DFT results

r2SCAN+U gives the silver copper iron oxide AgCuFe2O4 in P-6m2, #187 (absolute temperature 600 K) a percentage ratio of third-order to harmonic forces under classical thermal sampling of 25, a four-phonon percentage of the total scattering rate of heat-carrying phonons of 21 and a tunnelling contribution as a percentage of thermal conductivity of 5.
r²SCAN gives intermetallic Co2MnSn in Fm-3m, #225 (absolute temperature 300 K) a percentage ratio of third-order to harmonic forces under classical thermal sampling of 15, a four-phonon percentage of the total scattering rate of heat-carrying phonons of 9 and a tunnelling contribution as a percentage of thermal conductivity of 2.
r²SCAN gives the sodium beryllium antimonide NaBeSb in P6_3/mmc, #194 (absolute temperature 600 K) a percentage ratio of third-order to harmonic forces under classical thermal sampling of 26, a four-phonon percentage of the total scattering rate of heat-carrying phonons of 37 and a tunnelling contribution as a percentage of thermal conductivity of 3.
r²SCAN gives Cd2BeO3 in Cmc21 (at 600 K) a percentage ratio of third-order to harmonic forces under classical thermal sampling of 27, a four-phonon percentage of the total scattering rate of heat-carrying phonons of 20 and a tunnelling contribution as a percentage of thermal conductivity of 18.
r2SCAN+rVV10 gives the barium yttrium selenide Ba2YSe3 in C2/m, #12 (absolute temperature 300 K) a percentage ratio of third-order to harmonic forces under classical thermal sampling of 18, a four-phonon percentage of the total scattering rate of heat-carrying phonons of 7 and a tunnelling contribution as a percentage of thermal conductivity of 3.
r²SCAN gives Ge3 O4 in P4_2/mbc, #135 (absolute temperature 300 K) a percentage ratio of third-order to harmonic forces under classical thermal sampling of 14, a four-phonon percentage of the total scattering rate of heat-carrying phonons of 5 and a tunnelling contribution as a percentage of thermal conductivity of 5.
r2SCAN+rVV10 predicts that Ba1 In2 Se2 Te2 in Cccm, #66 (absolute temperature 600 K) has a percentage ratio of third-order to harmonic forces under classical thermal sampling of 29, a four-phonon percentage of the total scattering rate of heat-carrying phonons of 15 and a tunnelling contribution as a percentage of thermal conductivity of 16.
r²SCAN gives La2Pt2O5 in P42/m (at 300 K) a percentage ratio of third-order to harmonic forces under classical thermal sampling of 16, a four-phonon percentage of the total scattering rate of heat-carrying phonons of 4 and a tunnelling contribution as a percentage of thermal conductivity of 3.
r²SCAN predicts that CaMgGeO4 olivine (absolute temperature 600 K) has a percentage ratio of third-order to harmonic forces under classical thermal sampling of 22, a four-phonon percentage of the total scattering rate of heat-carrying phonons of 8 and a tunnelling contribution as a percentage of thermal conductivity of 16.
r2SCAN+rVV10 predicts that Si1 Te1 in Cmc2_1, #36 (absolute temperature 600 K) has a percentage ratio of third-order to harmonic forces under classical thermal sampling of 23, a four-phonon percentage of the total scattering rate of heat-carrying phonons of 19 and a tunnelling contribution as a percentage of thermal conductivity of 1.
r2SCAN+rVV10 gives Ga1 S3 Si1 in P-31m, #162 (absolute temperature 300 K) a percentage ratio of third-order to harmonic forces under classical thermal sampling of 15, a four-phonon percentage of the total scattering rate of heat-carrying phonons of 7 and a tunnelling contribution as a percentage of thermal conductivity of 7.
r²SCAN predicts that Gd3NbO7 in Pnma (at 300 K) has a percentage ratio of third-order to harmonic forces under classical thermal sampling of 14, a four-phonon percentage of the total scattering rate of heat-carrying phonons of 12 and a tunnelling contribution as a percentage of thermal conductivity of 29.